Computed values

| compound | space group | system | theory | result |
|---|---|---|---|---|
| K2PtC2 | P-3m1 | (11-20) surface, 10.2 Å film | DFT (r2SCAN) | average distance from each atom to its closest neighbor 2.033 angstrom; slab thickness between the outermost nuclei 7.750 angstrom; shortest interatomic contact 1.269 angstrom |
| Sn2AuCu2Ag(100) slab | #107 | film thickness 4.2 Å | DFT-PBE | average distance from each atom to its closest neighbor 2.612 angstrom; slab thickness between the outermost nuclei 4.087 angstrom; shortest interatomic contact 2.533 angstrom |
| Mg3P2 | Pn-3m | (111) surface, 3.5 Å film | DFT (r2SCAN) | average distance from each atom to its closest neighbor 2.417 angstrom; slab thickness between the outermost nuclei 1.037 angstrom; shortest interatomic contact 2.379 angstrom |
| SnNa4S4(001) slab | #114 | film thickness 6.9 Å | DFT-PBEsol | average distance from each atom to its closest neighbor 2.570 angstrom; slab thickness between the outermost nuclei 6.042 angstrom; shortest interatomic contact 2.383 angstrom |
| HfMoN2 | P-6m2 | (11-20) surface, 8.9 Å film | DFT-PBEsol | average distance from each atom to its closest neighbor 2.095 angstrom; slab thickness between the outermost nuclei 7.535 angstrom; shortest interatomic contact 2.024 angstrom |
| GaIn3Te2Se2 | #8 | two-dimensional crystal, 2-layer | PBE+D3(BJ) | average distance from each atom to its closest neighbor 2.656 angstrom; thickness d from the bottommost to the topmost atom 14.26 angstrom; mean layer spacing 8.580 angstrom |
| In5As3Sb2 | Imm2 | (100) surface, 9.0 Å film | DFT-PBE | average distance from each atom to its closest neighbor 2.703 angstrom; slab thickness between the outermost nuclei 7.683 angstrom; shortest interatomic contact 2.655 angstrom |
| TlCsClI(110) slab | #99 | film thickness 14.1 Å | DFT-PBE | average distance from each atom to its closest neighbor 3.196 angstrom; slab thickness between the outermost nuclei 10.56 angstrom; shortest interatomic contact 2.903 angstrom |
| Mg4AlSb | R-3m | (11-20) surface, 7.0 Å film | DFT-PBEsol | average distance from each atom to its closest neighbor 2.783 angstrom; slab thickness between the outermost nuclei 5.062 angstrom; shortest interatomic contact 2.695 angstrom |
| GeSiO4(001) slab | #14 | film thickness 4.7 Å | DFT-PBEsol | average distance from each atom to its closest neighbor 1.656 angstrom; slab thickness between the outermost nuclei 4.022 angstrom; shortest interatomic contact 1.616 angstrom |
| GaSbTe3 | #160 | two-dimensional crystal, layer count 1 | PBE+D3(BJ) | average distance from each atom to its closest neighbor 2.888 angstrom; thickness d from the bottommost to the topmost atom 7.041 angstrom; a 4.104 angstrom |
| AlNi2As(010) slab | #26 | film thickness 11.1 Å | DFT-PBEsol | average distance from each atom to its closest neighbor 2.320 angstrom; slab thickness between the outermost nuclei 10.39 angstrom; shortest interatomic contact 2.225 angstrom |
| Cs2BrCl | R-3m | (11-20) surface, 5.0 Å film | DFT-PBEsol | average distance from each atom to its closest neighbor 3.285 angstrom; slab thickness between the outermost nuclei 2.460 angstrom; shortest interatomic contact 3.241 angstrom |
| Mo3Ge2Si4 | C2/m | (001) surface, 12.4 Å film | DFT-PBE | average distance from each atom to its closest neighbor 2.581 angstrom; slab thickness between the outermost nuclei 10.63 angstrom; shortest interatomic contact 2.515 angstrom |
| TiHf3C2N2(110) slab | #99 | film thickness 11.4 Å | DFT-PBE | average distance from each atom to its closest neighbor 2.169 angstrom; slab thickness between the outermost nuclei 9.321 angstrom; shortest interatomic contact 2.027 angstrom |
| TiHf3S8 | #10 | two-dimensional crystal, 2-layer | r2SCAN+D3(BJ) | average distance from each atom to its closest neighbor 2.489 angstrom; thickness d from the bottommost to the topmost atom 8.791 angstrom; mean layer spacing 5.857 angstrom |
| GdN | - | (001)-oriented film, t ≈ 10 Å, outermost Gd atoms replaced with Ti | DFT-PBE | average distance from each atom to its closest neighbor 2.062 angstrom; thickness d from the bottommost to the topmost atom 6.939 angstrom; shortest interatomic distance between a substituted site and the remainder of the film 1.895 angstrom |
| CsBiF6 | R-3 | (11-20) surface, 12.4 Å film | DFT-PBE | average distance from each atom to its closest neighbor 2.175 angstrom; slab thickness between the outermost nuclei 11.46 angstrom; shortest interatomic contact 2.029 angstrom |
| Fe3Ni2 | C2/m | (001) surface, 16.5 Å film | DFT-PBE | average distance from each atom to its closest neighbor 2.463 angstrom; slab thickness between the outermost nuclei 15.20 angstrom; shortest interatomic contact 2.416 angstrom |
| Bi4S3Te3 | #12 | two-dimensional crystal, layer count 1 | PBE+D3(BJ) | average distance from each atom to its closest neighbor 2.854 angstrom; thickness d from the bottommost to the topmost atom 7.860 angstrom; a 4.171 angstrom; lattice constant b 7.134 angstrom |
| baddeleyite-type NbNO(001) slab | #14 | film thickness 10.3 Å | DFT-PBE | average distance from each atom to its closest neighbor 1.939 angstrom; slab thickness between the outermost nuclei 9.894 angstrom; shortest interatomic contact 1.855 angstrom |
| Sc3In2N5 | C2/m | (100) surface, 4.6 Å film | DFT-PBEsol | average distance from each atom to its closest neighbor 2.116 angstrom; slab thickness between the outermost nuclei 3.498 angstrom; shortest interatomic contact 2.030 angstrom |
| NaAgClBr | R3m | (11-20) surface, 4.1 Å film | DFT-PBEsol | average distance from each atom to its closest neighbor 2.619 angstrom; slab thickness between the outermost nuclei 2.983 angstrom; shortest interatomic contact 2.601 angstrom |
| MgCdCl4 | #12 | two-dimensional crystal, 2-layer | PBE+D3(BJ) | average distance from each atom to its closest neighbor 2.543 angstrom; thickness d from the bottommost to the topmost atom 8.760 angstrom; mean layer spacing 5.887 angstrom |
| C | #69 | two-dimensional crystal, 3-layer | r2SCAN+rVV10 | average distance from each atom to its closest neighbor 1.418 angstrom; thickness d from the bottommost to the topmost atom 6.768 angstrom; mean layer spacing 3.384 angstrom |
| Zr2HfCN2(110) slab | #107 | film thickness 6.9 Å | DFT-PBE | average distance from each atom to its closest neighbor 2.232 angstrom; slab thickness between the outermost nuclei 4.806 angstrom; shortest interatomic contact 2.149 angstrom |
| Al4Cd(10-11) slab | #166 | film thickness 7.5 Å | DFT-PBEsol | average distance from each atom to its closest neighbor 2.729 angstrom; slab thickness between the outermost nuclei 6.118 angstrom; shortest interatomic contact 2.684 angstrom |
| BiPO4 | Cmcm | (001) surface, 3.6 Å film | DFT-PBEsol | average distance from each atom to its closest neighbor 1.659 angstrom; slab thickness between the outermost nuclei 2.461 angstrom; shortest interatomic contact 1.542 angstrom |
| In2BSb3(100) slab | #44 | film thickness 8.4 Å | DFT-PBEsol | average distance from each atom to its closest neighbor 2.446 angstrom; slab thickness between the outermost nuclei 7.027 angstrom; shortest interatomic contact 2.235 angstrom |
| ZnHgSSe(11-20) slab | #156 | film thickness 8.1 Å | DFT-PBEsol | average distance from each atom to its closest neighbor 2.389 angstrom; slab thickness between the outermost nuclei 7.183 angstrom; shortest interatomic contact 2.255 angstrom |
| YSc4N5 | I4/mmm | (110) surface, 9.1 Å film | DFT-PBEsol | average distance from each atom to its closest neighbor 2.185 angstrom; slab thickness between the outermost nuclei 7.176 angstrom; shortest interatomic contact 2.148 angstrom |
| IrRu(11-20) slab | #166 | film thickness 5.4 Å | DFT (r2SCAN) | average distance from each atom to its closest neighbor 2.544 angstrom; slab thickness between the outermost nuclei 3.694 angstrom; shortest interatomic contact 2.536 angstrom |